DFT results

Calculations on the C$_{\mathrm{Al}}$–Ge$_{\mathrm{Al}}$ center in corundum (Al$_{2}$O$_{3}$) (ground-state structure at each charge state q) with DD-r²SCAN (remark: not checked against measurements) yield a charge-state +2 relaxation volume, Fermi level pinned to the valence band edge of 2.7 Å3, a charge-state +2 relaxation volume, Fermi level pinned to the conduction band edge of 18.8 Å3, a strain derivative of the defect formation energy, dE_f/dε, for biaxial tension in the (001) plane, q = +2, E$_{F}$ at the VBM of 215 meV/% and a strain derivative of the defect formation energy under uniaxial tension along [100], charge state +2, Fermi level at the VBM of 76 meV/%.